## NiO3Se (Pnma), (100) slab, top layer 2 O, then O
r2SCAN+U results
μ_loc (topmost Ni atoms): 1.67 μ_B